luzonite-type In0.25Ga0.75P (P-43m, cubic)
functional: PET-MAD-S 1.6+D3(BJ) (machine-learned potential)
energy relative to the composition-weighted average of InP and GaP in their F-43m forms: 23.05 meV per atom